DFT results

We ran r2SCAN on the 12 O atoms (those within 4 Å of the defect) at an O vacancy (charge 0; the missing O was bonded to 4 In; nearest metals In at 2.0 Å, In at 2.1 Å, In at 2.5 Å, In at 2.5 Å and Ga at 3.5 Å) in underdense amorphous InGaZnO₄ of density 5.53 g/cm³ (remark: not checked against measurements; a learned potential made the glass) and found that its mean initial-state O 1s binding-energy shift (relative to the same atoms without the defect) is 0.03 eV. We ran r2SCAN on the 12 O atoms (those within 4 Å of the defect) at an O vacancy holding one H (charge -1; as H on metal; the missing O was bonded to 4 Zn; nearest metals Zn at 1.8 Å, Zn at 1.9 Å, Zn at 2.2 Å, Zn at 2.8 Å and Zn at 3.4 Å) in amorphous indium-zinc oxide (1:5 In:Zn) (remark: not checked against measurements; a learned potential made the glass; it may ionize in a larger cell; metals trap two of the electrons, and in HSE06 such forms are almost never as stable as charge +1; without the cell's charged background, about 0.2 eV higher per unit of positive charge) and found that its mean initial-state O 1s binding-energy shift (relative to the same atoms without the defect) is -0.02 eV. We ran r2SCAN on the 13 O atoms (those within 4 Å of the defect) at interstitial H (charge -1; as H on metal; nearest metals In at 1.8 Å, In at 2.2 Å, Ga at 2.3 Å, In at 2.6 Å and Ga at 3.5 Å) in amorphous indium-gallium oxide (2:1 In:Ga) (remark: not checked against measurements; a learned potential made the glass; usually not the lowest form at this charge; without the cell's charged background, about 0.2 eV higher per unit of positive charge) and found that its mean initial-state O 1s binding-energy shift (relative to the same atoms without the defect) is -0.05 eV. We ran PBEsol on r²SCAN geometries on the model's 2 O atoms bonded to two Si and one Ta in the amorphous SiO2 in a stack of amorphous SiO2 between TaN(001) electrodes with 4.0 more O per nm² (remark: atoms' shifts narrowly missed their lab check; one small model of the interface; the shift's zero is unsure by a few tenths of an eV) and found that its mean initial-state O 1s binding-energy shift (relative to the mean line 3 to 5.5 Å from the metal in the amorphous SiO2) is 0.80 eV, its lowest initial-state O 1s binding-energy shift (relative to the mean line 3 to 5.5 Å from the metal in the amorphous SiO2) is 0.72 eV and its highest initial-state O 1s binding-energy shift (relative to the mean line 3 to 5.5 Å from the metal in the amorphous SiO2) is 0.89 eV. We ran r2SCAN on the 12 non-hydroxyl O atoms (those within 4 Å of the defect) at interstitial H (charge +1; as a hydroxyl; nearest metals Ga at 2.4 Å, In at 2.7 Å, Ga at 2.8 Å, In at 2.8 Å and In at 2.8 Å) in amorphous phase of In-Ga-Zn-O with 4:2:3 cation stoichiometry (remark: not checked against measurements; a learned potential made the glass; without the cell's charged background, about 0.2 eV higher per unit of positive charge) and found that its mean initial-state O 1s binding-energy shift (relative to the same atoms without the defect) is 0.18 eV. When the 13 O atoms (those within 4 Å of the defect) at an O vacancy holding one H (charge +1; as H on metal; the missing O was bonded to 2 Ga and 1 Zn; nearest metals Ga at 1.7 Å, Zn at 1.9 Å, Ga at 2.1 Å, Ga at 2.9 Å and In at 3.5 Å) in amorphous phase of In-Ga-Zn-O with 1:3:2 cation stoichiometry is calculated with r2SCAN (remark: not checked against measurements; a learned potential made the glass; without the cell's charged background, about 0.2 eV higher per unit of positive charge), the mean initial-state O 1s binding-energy shift (relative to the same atoms without the defect) is -0.02 eV. When the 12 O atoms (those within 4 Å of the defect) at an O vacancy (charge 0; the missing O was bonded to 1 Ga and 2 Zn; nearest metals Zn at 1.5 Å, Ga at 1.6 Å, Zn at 1.8 Å, Zn at 3.4 Å and In at 3.6 Å) in amorphous phase of In-Ga-Zn-O with 1:1:4 cation stoichiometry is calculated with r2SCAN (remark: not checked against measurements; a learned potential made the glass), the mean initial-state O 1s binding-energy shift (relative to the same atoms without the defect) is -0.02 eV. We ran r2SCAN on the 11 O atoms (those within 4 Å of the defect) at interstitial H (charge -1; as H on metal; nearest metals In at 1.9 Å, Zn at 1.9 Å, Zn at 2.4 Å, In at 2.5 Å and Ga at 3.2 Å) in amorphous phase of In-Ga-Zn-O with 5:1:6 cation stoichiometry (remark: not checked against measurements; a learned potential made the glass; usually not the lowest form at this charge; without the cell's charged background, about 0.2 eV higher per unit of positive charge) and found that its mean initial-state O 1s binding-energy shift (relative to the same atoms without the defect) is -0.12 eV. When the 14 O atoms (those within 4 Å of the defect) at an O vacancy (charge +2; the missing O was bonded to 3 Ga; nearest metals Ga at 2.4 Å, Ga at 2.4 Å, Ga at 3.0 Å, Ga at 3.2 Å and Ga at 3.5 Å) in amorphous Ga2O3 is calculated with r2SCAN (remark: not checked against measurements; a learned potential made the glass; includes a lasting rearrangement of the glass; without the cell's charged background, about 0.2 eV higher per unit of positive charge), the mean initial-state O 1s binding-energy shift (relative to the same atoms without the defect) is 0.12 eV. When the 99 O atoms in amorphous phase of In-Ga-Zn-O with 2:1:1 cation stoichiometry (melt-quench model no. 4, without defects) is calculated with r2SCAN (remark: not checked against measurements; a learned potential made the glass), the mean initial-state O 1s binding-energy shift (of the 7 bonded to 3 In, relative to the mean of all) is -0.29 eV, the mean initial-state O 1s binding-energy shift (of the 8 bonded to 3 In and 1 Ga, relative to the mean of all) is 0.03 eV, the mean initial-state O 1s binding-energy shift (of the 5 bonded to 3 In and 1 Zn, relative to the mean of all) is -0.04 eV, the mean initial-state O 1s binding-energy shift (of the 7 bonded to 4 In, relative to the mean of all) is -0.02 eV, the mean initial-state O 1s binding-energy shift (of the 6 bonded to 1 In and 2 Ga, relative to the mean of all) is -0.12 eV and the mean initial-state O 1s binding-energy shift (of the 3 bonded to 1 In, 2 Ga and 1 Zn, relative to the mean of all) is 0.68 eV. When the 11 non-hydroxyl O atoms (those within 4 Å of the defect) at interstitial H (charge -1; as a hydroxyl; nearest metals Zn at 2.6 Å, In at 2.7 Å, In at 2.8 Å, Zn at 2.9 Å and Zn at 2.9 Å) in amorphous indium-zinc oxide (1:3 In:Zn) is calculated with r2SCAN (remark: not checked against measurements; a learned potential made the glass; it may ionize in a larger cell; metals trap two of the electrons, and in HSE06 such forms are almost never as stable as charge +1; without the cell's charged background, about 0.2 eV higher per unit of positive charge), the mean initial-state O 1s binding-energy shift (relative to the same atoms without the defect) is -0.07 eV. We ran r2SCAN on the 10 non-hydroxyl O atoms (those within 4 Å of the defect) at interstitial H (charge -1; as a hydroxyl; nearest metals In at 2.6 Å, In at 2.6 Å, In at 3.2 Å, Ga at 3.2 Å and In at 3.3 Å) in amorphous In-Ga oxide (In:Ga = 3:1) (remark: not checked against measurements; a learned potential made the glass; it may ionize in a larger cell; metals trap two of the electrons, and in HSE06 such forms are almost never as stable as charge +1; without the cell's charged background, about 0.2 eV higher per unit of positive charge) and found that its mean initial-state O 1s binding-energy shift (relative to the same atoms without the defect) is -0.04 eV. When the 13 O atoms (those within 4 Å of the defect) at an O vacancy holding one H (charge +1; as H on metal; the missing O was bonded to 2 In and 1 Ga; nearest metals Ga at 2.0 Å, In at 2.4 Å, In at 2.7 Å, In at 3.1 Å and In at 3.3 Å) in amorphous phase of In-Ga-Zn-O with 10:1:1 cation stoichiometry is calculated with r2SCAN (remark: not checked against measurements; a learned potential made the glass; without the cell's charged background, about 0.2 eV higher per unit of positive charge), the mean initial-state O 1s binding-energy shift (relative to the same atoms without the defect) is 0.18 eV. When the 12 non-hydroxyl O atoms (those within 4 Å of the defect) at interstitial H (charge -1; as a hydroxyl; nearest metals Zn at 2.4 Å, Zn at 2.5 Å, Zn at 2.6 Å, Ga at 2.6 Å and Zn at 3.0 Å) in amorphous phase of In-Ga-Zn-O with 1:3:6 cation stoichiometry is calculated with r2SCAN (remark: not checked against measurements; a learned potential made the glass; metals trap two of the electrons, and in HSE06 such forms are almost never as stable as charge +1; includes a lasting rearrangement of the glass; without the cell's charged background, about 0.2 eV higher per unit of positive charge), the mean initial-state O 1s binding-energy shift (relative to the same atoms without the defect) is -0.07 eV. When the 13 O atoms (those within 4 Å of the defect) at an O vacancy holding one H (charge +1; as H on metal; the missing O was bonded to 2 In and 2 Zn; nearest metals Zn at 1.8 Å, In at 2.1 Å, In at 2.5 Å, Zn at 2.6 Å and In at 3.1 Å) in amorphous phase of In-Ga-Zn-O with 3:1:2 cation stoichiometry is calculated with r2SCAN (remark: not checked against measurements; a learned potential made the glass; without the cell's charged background, about 0.2 eV higher per unit of positive charge), the mean initial-state O 1s binding-energy shift (relative to the same atoms without the defect) is 0.05 eV. We ran PBEsol on r²SCAN geometries on the model's 25 O atoms bonded to two Hf and one Zr in the orthorhombic Hf0.5Zr0.5O2 in a stack of orthorhombic Hf0.5Zr0.5O2 between W(001) electrodes with 6.0 more O per nm² (remark: atoms' shifts narrowly missed their lab check; one small model of the interface; the stack has a lower, rebuilt form; the shift's zero is unsure by a few tenths of an eV) and found that its mean initial-state O 1s binding-energy shift (relative to the mean line 3 to 5.5 Å from the metal in the orthorhombic Hf0.5Zr0.5O2) is -0.28 eV, its lowest initial-state O 1s binding-energy shift (relative to the mean line 3 to 5.5 Å from the metal in the orthorhombic Hf0.5Zr0.5O2) is -0.50 eV and its highest initial-state O 1s binding-energy shift (relative to the mean line 3 to 5.5 Å from the metal in the orthorhombic Hf0.5Zr0.5O2) is -0.04 eV.